With DFT-r2SCAN, we obtain for GeSi2 in No. 164 a computed largest Eg near the Fermi energy of 0.793 eV and a computed occupied-unoccupied gap of 0.793 eV.
With PBE+D3(BJ), we obtain for WMo2Se6 in No. 8 a computed largest Eg near the Fermi energy of 0.775 eV and a computed occupied-unoccupied gap of 0.775 eV.